Calculated properties

W + W system (two neutral atoms in free space), minimum-energy electronic state among those found; scalar-relativistic r2SCAN; energy gap between the two lowest electronic configurations found at 0.45 Å 0.14 eV; energy gap between the two lowest electronic configurations found at 0.5 Å 0.27 eV; energy gap between the two lowest electronic configurations found at 0.6 Å 0.14 eV; energy gap between the two lowest electronic configurations found at 0.7 Å 0.09 eV; energy gap between the two lowest electronic configurations found at 0.8 Å 0.22 eV; energy gap between the two lowest electronic configurations found at 0.9 Å 0.18 eV
two-atom system of uncharged Co and Nb in free space, minimum-energy electronic state among those found; scalar-relativistic r2SCAN; energy gap between the two lowest electronic configurations found at 1.1 Å 0.02 eV; energy gap between the two lowest electronic configurations found at 1.2 Å 0.01 eV; energy gap between the two lowest electronic configurations found at 1.3 Å 0.11 eV; energy gap between the two lowest electronic configurations found at 1.4 Å 0.17 eV; energy gap between the two lowest electronic configurations found at 1.5 Å 0.18 eV; energy gap between the two lowest electronic configurations found at 1.6 Å 0.16 eV
two-atom system of uncharged Mo and Te in free space, minimum-energy electronic state among those found; scalar-relativistic r2SCAN; energy gap between the two lowest electronic configurations found at 0.45 Å 0.29 eV; energy gap between the two lowest electronic configurations found at 0.6 Å 0.65 eV; energy gap between the two lowest electronic configurations found at 0.9 Å 0.24 eV; energy gap between the two lowest electronic configurations found at 1 Å 0.52 eV; energy gap between the two lowest electronic configurations found at 1.1 Å 0.40 eV; energy gap between the two lowest electronic configurations found at 1.2 Å 0.06 eV
two-atom system of uncharged N and Cr in free space, minimum-energy electronic state among those found; scalar-relativistic r2SCAN; energy gap between the two lowest electronic configurations found at 0.15 Å 0.94 eV; energy gap between the two lowest electronic configurations found at 0.2 Å 0.79 eV; energy gap between the two lowest electronic configurations found at 0.25 Å 0.88 eV; energy gap between the two lowest electronic configurations found at 0.4 Å 1 eV; energy gap between the two lowest electronic configurations found at 0.45 Å 0.94 eV; energy gap between the two lowest electronic configurations found at 0.5 Å 0.91 eV
two-atom system of uncharged Zn and Se in free space, minimum-energy electronic state among those found; scalar-relativistic r2SCAN; energy gap between the two lowest electronic configurations found at 0.45 Å 0.28 eV; energy gap between the two lowest electronic configurations found at 0.5 Å 0.34 eV; energy gap between the two lowest electronic configurations found at 0.6 Å 0.73 eV; energy gap between the two lowest electronic configurations found at 2 Å 0.74 eV; energy gap between the two lowest electronic configurations found at 2.2 Å 0.23 eV
an isolated pair of neutral Tc and Pt atoms, lowest electronic state found; scalar-relativistic r2SCAN; energy gap between the two lowest electronic configurations found at 1.5 Å 0.55 eV; energy gap between the two lowest electronic configurations found at 1.6 Å 0.03 eV; energy gap between the two lowest electronic configurations found at 1.8 Å 0.54 eV; energy gap between the two lowest electronic configurations found at 2 Å 0.79 eV; energy gap between the two lowest electronic configurations found at 2.2 Å 0.89 eV
Ba + Ba system (two neutral atoms in free space), minimum-energy electronic state among those found; scalar-relativistic r2SCAN; energy gap between the two lowest electronic configurations found at 0.35 Å 0.03 eV; energy gap between the two lowest electronic configurations found at 0.4 Å 0.15 eV; energy gap between the two lowest electronic configurations found at 0.45 Å 0.18 eV; energy gap between the two lowest electronic configurations found at 0.7 Å 0.61 eV; energy gap between the two lowest electronic configurations found at 0.8 Å 0.36 eV; energy gap between the two lowest electronic configurations found at 0.9 Å 0.44 eV
two-atom system of uncharged C and Bi in free space, minimum-energy electronic state among those found; scalar-relativistic r2SCAN; energy gap between the two lowest electronic configurations found at 0.2 Å 0.88 eV; energy gap between the two lowest electronic configurations found at 0.25 Å 0.76 eV; energy gap between the two lowest electronic configurations found at 0.3 Å 1 eV; energy gap between the two lowest electronic configurations found at 0.8 Å 0.36 eV; energy gap between the two lowest electronic configurations found at 0.9 Å 0.55 eV; energy gap between the two lowest electronic configurations found at 2 Å 0.53 eV
two-atom system of uncharged Be and Ni in free space, minimum-energy electronic state among those found; scalar-relativistic r2SCAN; energy gap between the two lowest electronic configurations found at 0.1 Å 0.65 eV; energy gap between the two lowest electronic configurations found at 0.125 Å 0.64 eV; energy gap between the two lowest electronic configurations found at 0.15 Å 0.55 eV; energy gap between the two lowest electronic configurations found at 0.2 Å 0.27 eV; energy gap between the two lowest electronic configurations found at 0.25 Å 0.08 eV; energy gap between the two lowest electronic configurations found at 0.3 Å 0.02 eV
two-atom system of uncharged Ti and Hg in free space, minimum-energy electronic state among those found; scalar-relativistic r2SCAN; energy gap between the two lowest electronic configurations found at 1.8 Å 0.70 eV; energy gap between the two lowest electronic configurations found at 2 Å 0.52 eV; energy gap between the two lowest electronic configurations found at 2.2 Å 0.34 eV; energy gap between the two lowest electronic configurations found at 2.4 Å 0.22 eV; energy gap between the two lowest electronic configurations found at 2.6 Å 0.14 eV
two-atom system of uncharged Mn and Rb in free space, minimum-energy electronic state among those found; scalar-relativistic r2SCAN; energy gap between the two lowest electronic configurations found at 1.2 Å 0.05 eV; energy gap between the two lowest electronic configurations found at 1.3 Å 0.04 eV; energy gap between the two lowest electronic configurations found at 1.4 Å 0.14 eV; energy gap between the two lowest electronic configurations found at 1.5 Å 0.21 eV; energy gap between the two lowest electronic configurations found at 1.6 Å 0.16 eV; energy gap between the two lowest electronic configurations found at 1.8 Å 0.34 eV
two-atom system of uncharged Zr and Cs in free space, minimum-energy electronic state among those found; scalar-relativistic r2SCAN; energy gap between the two lowest electronic configurations found at 0.45 Å 0.05 eV; energy gap between the two lowest electronic configurations found at 0.5 Å 0.89 eV; energy gap between the two lowest electronic configurations found at 0.6 Å 0.74 eV; energy gap between the two lowest electronic configurations found at 0.7 Å 0.62 eV; energy gap between the two lowest electronic configurations found at 0.8 Å 0.73 eV; energy gap between the two lowest electronic configurations found at 1.1 Å 0.92 eV
two-atom system of uncharged He and Hg in free space, minimum-energy electronic state among those found; scalar-relativistic r2SCAN; energy gap between the two lowest electronic configurations found at 0.8 Å 0.40 eV; energy gap between the two lowest electronic configurations found at 0.9 Å 0.71 eV
two-atom system of uncharged F and Si in free space, minimum-energy electronic state among those found; scalar-relativistic r2SCAN; energy gap between the two lowest electronic configurations found at 0.1 Å 0.92 eV; energy gap between the two lowest electronic configurations found at 0.125 Å 0.06 eV; energy gap between the two lowest electronic configurations found at 0.7 Å 0.70 eV
two-atom system of uncharged Sc and Xe in free space, minimum-energy electronic state among those found; scalar-relativistic r2SCAN; energy gap between the two lowest electronic configurations found at 1.3 Å 0.11 eV; energy gap between the two lowest electronic configurations found at 1.4 Å 0.14 eV; energy gap between the two lowest electronic configurations found at 1.5 Å 0.25 eV; energy gap between the two lowest electronic configurations found at 1.6 Å 0.29 eV; energy gap between the two lowest electronic configurations found at 1.8 Å 0.15 eV; energy gap between the two lowest electronic configurations found at 2 Å 0.03 eV
two-atom system of uncharged Ca and Re in free space, minimum-energy electronic state among those found; scalar-relativistic r2SCAN; energy gap between the two lowest electronic configurations found at 0.9 Å 0.31 eV; energy gap between the two lowest electronic configurations found at 1.2 Å 0.30 eV; energy gap between the two lowest electronic configurations found at 1.3 Å 0.43 eV; energy gap between the two lowest electronic configurations found at 1.6 Å 0.44 eV; energy gap between the two lowest electronic configurations found at 1.8 Å 0.57 eV; energy gap between the two lowest electronic configurations found at 2 Å 0.87 eV
an isolated pair of neutral Ba and La atoms, lowest electronic state found; scalar-relativistic r2SCAN; energy gap between the two lowest electronic configurations found at 1.3 Å 0.61 eV; energy gap between the two lowest electronic configurations found at 1.4 Å 0.63 eV; energy gap between the two lowest electronic configurations found at 1.5 Å 0.38 eV; energy gap between the two lowest electronic configurations found at 1.6 Å 0.20 eV; energy gap between the two lowest electronic configurations found at 1.8 Å 0.16 eV; energy gap between the two lowest electronic configurations found at 2 Å 0.30 eV
two-atom system of uncharged Ar and Zr in free space, minimum-energy electronic state among those found; scalar-relativistic r2SCAN; energy gap between the two lowest electronic configurations found at 2.2 Å 0.13 eV; energy gap between the two lowest electronic configurations found at 2.4 Å 0.25 eV; energy gap between the two lowest electronic configurations found at 2.6 Å 0.23 eV; energy gap between the two lowest electronic configurations found at 2.8 Å 0.19 eV; energy gap between the two lowest electronic configurations found at 3 Å 0.15 eV
two-atom system of uncharged O and Hg in free space, minimum-energy electronic state among those found; scalar-relativistic r2SCAN; energy gap between the two lowest electronic configurations found at 1.8 Å 0.33 eV; energy gap between the two lowest electronic configurations found at 2 Å 0.42 eV
two-atom system of uncharged Si and Co in free space, minimum-energy electronic state among those found; scalar-relativistic r2SCAN; energy gap between the two lowest electronic configurations found at 1.3 Å 0.62 eV; energy gap between the two lowest electronic configurations found at 1.4 Å 0.28 eV; energy gap between the two lowest electronic configurations found at 1.5 Å 0.15 eV; energy gap between the two lowest electronic configurations found at 1.6 Å 0.39 eV; energy gap between the two lowest electronic configurations found at 1.8 Å 0.52 eV; energy gap between the two lowest electronic configurations found at 2 Å 0.47 eV
an isolated pair of neutral O and Cs atoms, lowest electronic state found; scalar-relativistic r2SCAN; energy gap between the two lowest electronic configurations found at 0.3 Å 0.91 eV; energy gap between the two lowest electronic configurations found at 0.4 Å 0.12 eV; energy gap between the two lowest electronic configurations found at 0.45 Å 0.20 eV; energy gap between the two lowest electronic configurations found at 0.5 Å 0.55 eV
two-atom system of uncharged Ag and Hf in free space, minimum-energy electronic state among those found; scalar-relativistic r2SCAN; energy gap between the two lowest electronic configurations found at 0.4 Å 0.07 eV; energy gap between the two lowest electronic configurations found at 0.45 Å 0.71 eV; energy gap between the two lowest electronic configurations found at 0.6 Å 0.32 eV; energy gap between the two lowest electronic configurations found at 0.7 Å 0.24 eV; energy gap between the two lowest electronic configurations found at 0.8 Å 0.18 eV; energy gap between the two lowest electronic configurations found at 0.9 Å 0.80 eV
an isolated pair of neutral S and Co atoms, lowest electronic state found; scalar-relativistic r2SCAN; energy gap between the two lowest electronic configurations found at 0.35 Å 0.69 eV; energy gap between the two lowest electronic configurations found at 0.4 Å 0.98 eV; energy gap between the two lowest electronic configurations found at 0.7 Å 0.94 eV; energy gap between the two lowest electronic configurations found at 0.8 Å 0.95 eV; energy gap between the two lowest electronic configurations found at 0.9 Å 0.27 eV; energy gap between the two lowest electronic configurations found at 1 Å 0.70 eV
two-atom system of uncharged Al and Re in free space, minimum-energy electronic state among those found; scalar-relativistic r2SCAN; energy gap between the two lowest electronic configurations found at 1.3 Å 0.40 eV; energy gap between the two lowest electronic configurations found at 1.4 Å 0.51 eV; energy gap between the two lowest electronic configurations found at 1.5 Å 0.95 eV; energy gap between the two lowest electronic configurations found at 2 Å 0.91 eV; energy gap between the two lowest electronic configurations found at 2.2 Å 0.36 eV
two-atom system of uncharged Tc and Ir in free space, minimum-energy electronic state among those found; scalar-relativistic r2SCAN; energy gap between the two lowest electronic configurations found at 0.8 Å 0.34 eV; energy gap between the two lowest electronic configurations found at 0.9 Å 0.48 eV; energy gap between the two lowest electronic configurations found at 1 Å 0.23 eV; energy gap between the two lowest electronic configurations found at 1.1 Å 0.08 eV; energy gap between the two lowest electronic configurations found at 1.2 Å 0.18 eV; energy gap between the two lowest electronic configurations found at 1.3 Å 0.60 eV
an isolated pair of neutral Cu and Ag atoms, lowest electronic state found; scalar-relativistic r2SCAN; energy gap between the two lowest electronic configurations found at 1.1 Å 0.27 eV; energy gap between the two lowest electronic configurations found at 1.2 Å 0.77 eV; energy gap between the two lowest electronic configurations found at 1.3 Å 0.82 eV
two-atom system of uncharged Sn and Tl in free space, minimum-energy electronic state among those found; scalar-relativistic r2SCAN; energy gap between the two lowest electronic configurations found at 1.2 Å 0.25 eV; energy gap between the two lowest electronic configurations found at 1.3 Å 0.93 eV; energy gap between the two lowest electronic configurations found at 2 Å 0.35 eV; energy gap between the two lowest electronic configurations found at 2.2 Å 0.21 eV; energy gap between the two lowest electronic configurations found at 2.4 Å 0.65 eV; energy gap between the two lowest electronic configurations found at 2.6 Å 0.99 eV
two-atom system of uncharged Ag and Pt in free space, minimum-energy electronic state among those found; scalar-relativistic r2SCAN; energy gap between the two lowest electronic configurations found at 1.1 Å 0.21 eV; energy gap between the two lowest electronic configurations found at 1.2 Å 0.02 eV; energy gap between the two lowest electronic configurations found at 1.3 Å 0.21 eV; energy gap between the two lowest electronic configurations found at 1.4 Å 0.46 eV; energy gap between the two lowest electronic configurations found at 1.5 Å 0.58 eV; energy gap between the two lowest electronic configurations found at 1.6 Å 0.55 eV
two-atom system of uncharged Ca and As in free space, minimum-energy electronic state among those found; scalar-relativistic r2SCAN; energy gap between the two lowest electronic configurations found at 0.2 Å 0.68 eV; energy gap between the two lowest electronic configurations found at 0.25 Å 0.60 eV; energy gap between the two lowest electronic configurations found at 0.45 Å 0.04 eV; energy gap between the two lowest electronic configurations found at 0.5 Å 0.67 eV; energy gap between the two lowest electronic configurations found at 0.6 Å 0.01 eV; energy gap between the two lowest electronic configurations found at 0.7 Å 0.50 eV
two-atom system of uncharged P and Au in free space, minimum-energy electronic state among those found; scalar-relativistic r2SCAN; energy gap between the two lowest electronic configurations found at 1 Å 0.29 eV
two-atom system of uncharged Co and Ir in free space, minimum-energy electronic state among those found; scalar-relativistic r2SCAN; energy gap between the two lowest electronic configurations found at 1.6 Å 0.39 eV; energy gap between the two lowest electronic configurations found at 1.8 Å 0.51 eV
an isolated pair of neutral H and In atoms, lowest electronic state found; scalar-relativistic r2SCAN; energy gap between the two lowest electronic configurations found at 0.6 Å 0.47 eV; energy gap between the two lowest electronic configurations found at 0.7 Å 0.29 eV; energy gap between the two lowest electronic configurations found at 0.8 Å 0.03 eV; energy gap between the two lowest electronic configurations found at 0.9 Å 0.26 eV; energy gap between the two lowest electronic configurations found at 1 Å 0.54 eV; energy gap between the two lowest electronic configurations found at 1.1 Å 0.80 eV